DFT results

Au5SiSb (P4/mmm) by DFT-HSE06 → computed band gap with spin-orbit coupling 0.00 eV